formula  symmetry  theory  result
LaNiBi  F-43m  r²SCAN  ΔEf -0.76 eV atom⁻¹
rhombohedral MgCoH3  R-3c, No. 167  r²SCAN  maximum altermagnetic spin splitting 0.13 eV; stabilization energy of the best altermagnetic state over the best non-altermagnetic state 204.5 meV per magnetic atom
rhombohedral Fe2CrMoO6  R3, No. 146  r2SCAN+U  ΔEf -1.91 eV atom⁻¹
hexagonal LiBeN  P-6m2, No. 187  HSE  calculated min. direct gap 2.83 eV
PdBrCl  P-1  G0W0 with spin-orbit coupling  calculated bandgap 2.14 eV
Ti2Fe3Zn2  P6/mmm  GGA-PBE  maximum on-site magnetic moment 1.82 μ_B; μ0M 0.31 T; absolute spin polarisation at the Fermi level 9 %
VRe2  I4/mmm  r²SCAN  elastic shear modulus 163 GPa; Young modulus 420 GPa
tetragonal Rb2AgPdBr6  I4/mmm, No. 139  HSEsol  calculated bandgap 0.00 eV
orthorhombic YNi2Zn  Pmma, No. 51  r²SCAN  magnetic moment 0.00 μ_B/atom
monoclinic Sc4N2S3  C2/m, No. 12  r2SCAN, of the electrons alone, at long wavelengths  refraction index 2.633; refractive index anisotropy (Δn) 0.105
monoclinic FeTiSiO5  Cc, No. 9  r²SCAN  ΔEf -2.71 eV atom⁻¹
cubic Ir3In3Si4  Im-3m, No. 229  GGA-PBE  magnetic moment 0.00 μ_B/atom